| Compound | Symmetry | Case | Functional | Remark | Result |
|---|---|---|---|---|---|
| orthorhombic C1 Ge3 Pb2 Ta2 | Pmm2, No. 25 | - | r2SCAN | - | wavenumber of the lowest-lying optical phonon at the Brillouin zone centre (negative if imaginary) -99.17 cm-1 |
| Rb2NbF4 | I4/mmm | on the lattice of Cs2NbF4 | WC | - | D(E) averaged from about 0.2 eV below to about 0.2 eV above E_F 0.850 states/eV per atom |
| Na4ZnP2 | R-3m | - | HSE06 | - | density ρ 2.067 g/cc; average nearest-neighbor distance ⟨d_NN⟩ 2.612 angstrom; lattice parameter along the a axis 4.986 angstrom; cell length c 24.55 angstrom; avg. NN distance (P) 2.209 angstrom |
| ScInS2 | R-3m | - | TM | - | E_f -1.4 eV per atom |
| hexagonal Pt3 Sb1 | P6_3/mmc, No. 194 | - | PBEsol | - | D(E) averaged from about 0.2 eV below to about 0.2 eV above E_F 0.723 states/eV per atom |
| rhombohedral Al2 In2 P3 Sb1 | R3m, No. 160 | fixed Ga2Al2P3Sb cell | r2SCAN | - | computed lowest direct bandgap 1.321 eV |
| Ba2SrMg | P4/mmm | - | rMS-RPBEl | - | average volume per atom 54 Å^3/atom |
| orthorhombic Co1 Ge2 Ir1 | Pmn2_1, No. 31 | +2% [010] uniaxial strain | HSE06 | doubtful: it relaxed to a cell whose proportions differ from the given one's by over 8% | wavenumber of the lowest-lying optical phonon at the Brillouin zone centre (negative if imaginary) 85.41 cm-1 |
| Hg7S2Se3Te2 | R3m | - | AM05 | doubtful: it includes the strain energy of another functional's geometry | E_f -0.2 eV per atom |
| rhombohedral Cd2 Mg1 S4 Zn1 | R3m, No. 160 | - | r²SCAN+D4 | - | ε(0) 8 |
| FrHO | Cmc21 | - | MVS | - | computed bandgap energy 4.4 eV |
| tetragonal Ag1 Cu1 Zn1 | I4mm, No. 107 | - | r2SCAN | - | density ρ 9.310 g/cc; average nearest-neighbor distance ⟨d_NN⟩ 2.565 angstrom; lattice parameter along the a axis 3.020 angstrom; cell length c 9.265 angstrom; mean bond length between the Zn site and its 12 nearest neighbours 2.739 angstrom |
| monoclinic F6 Mg1 Sn1 | C2/m, No. 12 | - | r2SCAN | - | ε(0) 5 |
| hexagonal Al1 Ga1 La1 | P6_3/mmc, No. 194 | - | optPBE-vdW | - | wavenumber of the lowest-lying optical phonon at the Brillouin zone centre (negative if imaginary) 50.57 cm-1 |
| orthorhombic Au4 Hf1 Mg2 Sc1 Sr2 | C222, No. 21 | - | PET-OMat-S (machine-learned potential) | without LO-TO splitting | highest Γ-point phonon frequency 262 cm-1 |
| rhombohedral Fr1 Se2 Y1 | R-3m, No. 166 | +0.8% [11-20] uniaxial strain | PBEsol | - | E(ε) − E(0) 0.333 meV atom⁻¹; stress along the uniaxial loading direction (positive for tension) 0.421 GPa |
| orthorhombic In6 P1 Sb5 | Pmm2, No. 25 | - | PET-OMat-S (machine-learned potential) | - | Debye characteristic temperature from elastic data 197.2 K |
| L12 Ag3In | - | -1% [111] uniaxial strain | HSE06 | doubtful: the k-mesh, or the interpolation on it, may be too coarse; without LO-TO splitting | highest Γ-point phonon frequency 147 cm-1 |
| hexagonal Si1 Ta1 Zr1 | P-62m, No. 189 | - | PBEsol | - | D(E) averaged from about 0.2 eV below to about 0.2 eV above E_F 0.933 states/eV per atom |
| orthorhombic As4 Ge1 K4 Si1 | I222, No. 23 | - | rev-vdW-DF2 | - | bulk modulus 23 GPa |
| tetragonal Ag1 Ti2 | I4/mmm, No. 139 | +2% [100] uniaxial strain | MACE-MPA-0 (machine-learned potential) | - | E(ε) − E(0) 2.947 meV atom⁻¹; stress along the uniaxial loading direction (positive for tension) 2.665 GPa |
| cubic Hf1 Mg1 Pd2 | Fm-3m, No. 225 | ε_biax = +3% in the (111) plane | PBEsol | - | wavenumber of the lowest-lying optical phonon at the Brillouin zone centre (negative if imaginary) 80.28 cm-1 |
| cubic Cd1 Sn1 | Pm-3m, No. 221 | - | r²SCAN+SOC | - | D(E) averaged from about 0.2 eV below to about 0.2 eV above E_F 0.471 states/eV per atom |
| YPd2B2C | I4/mmm | - | AM05+SOC | - | D(E) averaged from about 0.2 eV below to about 0.2 eV above E_F 0.462 states/eV per atom |